[r2SCAN+rVV10] RbAgF4 (space group I4/mcm, tetragonal), (110) facet (remark: perhaps lowered by a distortion): surface formation energy = 0.33 J m-2
[r2SCAN meta-GGA] TiBBi (space group Cmcm, orthorhombic): computed band-gap energy = 0.00 eV
[r2SCAN meta-GGA] Nb5Ga3Al18 (space group Cmmm, orthorhombic): ρ = 4.69 g/cm^3, E_hull (compound itself excluded from the hull) = 38 meV/atom, atomization energy per atom = 4.38 eV/atom, electronic density of states at the Fermi level N(E_F) = 0.19 per eV per atom
[r2SCAN meta-GGA] Ba4CaYW4N12 (space group Cmmm, orthorhombic): volume per atom = 15.2 Å³ per atom